First-principles data

Ir(111)-(2×2)-O (θ = 1/4, fcc sites), C atom (in C5H4N; bonded to H and 2 C; one of 3 alike) of reacted pyridine (split into C5H4N (on Ir and O) and H (on Ir)), areal coverage of 0.98 per square nanometer by RPBE ΔSCF on r2SCAN+rVV10 geometries (remark: its lab check passed, but had no case like this; other products may be lower) → core-level C 1s binding energy (from the Fermi level, calibrated to one measured line) 283.93 eV
O(2×1)/Mo(110) with threefold-hollow adsorption at θ_O = 0.5, C atom (bonded to 3 H and N; one of 3 alike) of intact adsorbed NMe3, areal coverage of 0.89 per square nanometer by PBEsol ΔSCF on r2SCAN+rVV10 geometries (remark: its lab check passed, but had no case like this) → core-level C 1s binding energy (from the Fermi level, calibrated to one measured line) 285.43 eV
clean monoclinic ZrO2(-111) slab, C atom (bonded to 2 H, N and C; one of 3 alike) of intact adsorbed Hf(NEtMe)4, areal coverage of 0.75 per square nanometer by HSE06 ΔSCF on r2SCAN+rVV10 geometries (remark: its lab check passed, but had no case like this) → core-level C 1s binding energy (from the vacuum level of the adsorbate-free surface, calibrated to one measured line) 290.37 eV
(101) face of alpha-cristobalite SiO2 carrying 4.9 hydroxyls per square nanometre as single silanols, C atom (in C9H22N3, which has no bond to the surface; bonded to 3 H and N; one of 2 alike) of reacted N,N'-diisopropyl-N'',N''-dimethylguanidine (turned into C9H22N3 (with H from the slab, with no bond to the surface)), areal coverage of 0.61 per square nanometer by HSE06 ΔSCF on r2SCAN+rVV10 geometries (remark: its lab check passed, but had no case like this; other products may be lower) → core-level C 1s binding energy (from the vacuum level of the adsorbate-free surface, calibrated to one measured line) 291.76 eV
Ru(0001) with a quarter monolayer of atomic oxygen adsorbed at hcp hollows in a (2×2) arrangement, C atom (in C3H9Si; bonded to 3 H and Si; one of 3 alike) of the adsorbed product of the step SiMe3(NMe2) → SiMe3* + NMe2*, areal coverage of 0.99 per square nanometer by PBEsol ΔSCF on r2SCAN+rVV10 geometries (remark: its lab check passed, but had no case like this; the product may have lower forms; the hole is probably overscreened in this small cell) → core-level C 1s binding energy (from the Fermi level, calibrated to one measured line) 284.13 eV
pristine p(2×2)-reconstructed Si(100) with buckled dimers, C atom (in C4H10Al; bonded to 2 H, C and Al; one of 2 alike) of reacted AlEt3 (split into C4H10Al (on Si) and C2H5 (on Si)), areal coverage of 0.85 per square nanometer by PBEsol ΔSCF on r2SCAN+rVV10 geometries (remark: its lab check passed, but had no case like this; other products may be lower) → core-level C 1s binding energy (from the vacuum level of the adsorbate-free surface, calibrated to one measured line) 288.24 eV
NiAl(110) (clean surface), C atom (bonded to 2 H and O, and to Ni of the surface) of intact adsorbed HCHO, areal coverage of 1.08 per square nanometer by r2SCAN ΔSCF on r2SCAN+rVV10 geometries (remark: its lab check passed, but had no case like this) → core-level C 1s binding energy (from the Fermi level, calibrated to one measured line) 284.39 eV
TiN(111) with a mixed O/OH termination (O:OH = 2:1) filling all sites of the next N layer, C atom (bonded to H and 2 C) of intact adsorbed hexafluoroacetylacetone (enol), areal coverage of 1.08 per square nanometer by RPBE ΔSCF on r2SCAN+rVV10 geometries (remark: its lab check passed, but had no case like this; an idealized termination; a bond of the surface opens) → core-level C 1s binding energy (from the Fermi level, calibrated to one measured line) 284.68 eV
hydroxylated monoclinic HfO2(-111), with 2.3 terminal OH and 2.3 bridging OH per nm², C atom (in C3H7Cl2Si; bonded to 2 H and 2 C) of the adsorbed product of the step O-H* + Si(nPr)Cl3 → O-Si(nPr)Cl2* + HCl, coverage 0.76 per nm² by HSE06 ΔSCF on r2SCAN+rVV10 geometries (remark: its lab check passed, but had no case like this; the product may have lower forms) → core-level C 1s binding energy (from the vacuum level of the adsorbate-free surface, calibrated to one measured line) 289.34 eV
hydroxylated anatase TiO2(001) at a terminal OH coverage of 4.7 nm⁻², C atom (in C9H21O6Ti; bonded to 3 H and C; one of 6 alike) of the adsorbed product of the step O-Ti(OiPr)3* + O3 → O-Ti(OiPr)2(OCMe2-OOOH)* (earlier: Ti(OiPr)4 binds at O-H and loses OiPr as iPrOH), areal coverage of 0.78 per square nanometer by r2SCAN ΔSCF on r2SCAN+rVV10 geometries (remark: its lab check passed, but had no case like this; the real surface's full reconstruction is left out; the product may have lower forms) → core-level C 1s binding energy (from the vacuum level of the adsorbate-free surface, calibrated to one measured line) 289.94 eV
uncovered (0001) face of cobalt, C atom (in C10H9Ru; bonded to 2 C and Ru, and to 3 Co of the surface) of reacted RuCp2 (split into C10H9Ru (on Co) and H (on Co)), areal coverage of 1.19 per square nanometer by PBEsol ΔSCF on r2SCAN+rVV10 geometries (remark: its lab check passed, but had no case like this; other products may be lower) → core-level C 1s binding energy (from the Fermi level, calibrated to one measured line) 284.48 eV
bare RuAl(110), C atom (in C4O4W; bonded to O and W, and to Ru of the surface) of reacted W(CO)6 (split into C4O4W (on Al and Ru) and 2 × CO (on Ru)), coverage 1.00 per nm² by r2SCAN ΔSCF on r2SCAN+rVV10 geometries (remark: its lab check passed, but had no case like this; other products may be lower) → core-level C 1s binding energy (from the Fermi level, calibrated to one measured line) 285.11 eV
uncovered (110) face of tungsten, C atom (in C4F3; bonded to F and 2 C, and to W of the surface) of reacted hexafluorobutadiene (split into 3 × F (on W) and C4F3 (on W)), areal coverage of 0.88 per square nanometer by PBEsol ΔSCF on r2SCAN+rVV10 geometries (remark: its lab check passed, but had no case like this; other products may be lower) → core-level C 1s binding energy (from the Fermi level, calibrated to one measured line) 286.30 eV
gaseous propionic acid (EtCOOH), C atom (bonded to 3 H and C), gas phase, single molecule by RPBE ΔSCF on r2SCAN+rVV10 geometries → core-level C 1s binding energy (from the vacuum level, calibrated to one measured line) 290.88 eV, core-level C 1s binding-energy shift (relative to C bonded to 4 H in gaseous CH4) 0.04 eV
amorphous Al2O3 with a surface OH density of 7.2 nm⁻², C atom (bonded to 3 H and N; one of 2 alike) of intact adsorbed SiMe3(NMe2), areal coverage of 0.90 per square nanometer by HSE06 ΔSCF on r2SCAN+rVV10 geometries (remark: its lab check passed, but had no case like this; one small patch, and a learned potential made the glass; the surface is metastable, as it has a lower form) → core-level C 1s binding energy (from the vacuum level of the adsorbate-free surface, calibrated to one measured line) 291.26 eV
bare β-Si3N4 (0001) surface, C atom (in CH3; bonded to 3 H, and to Si of the surface) of reacted SiMe3(NMe2) (split into C4H11NSi (on N and Si), H (on N) and CH3 (on Si)), areal coverage of 0.67 per square nanometer by PBEsol ΔSCF on r2SCAN+rVV10 geometries (remark: its lab check passed, but had no case like this; the surface is metastable, as it has a lower form; other products may be lower) → core-level C 1s binding energy (from the vacuum level of the adsorbate-free surface, calibrated to one measured line) 289.22 eV